Computed values

With DFT (r2SCAN), we obtain for Th5AsP4 (Immm) an E_form of -1.71 eV per atom.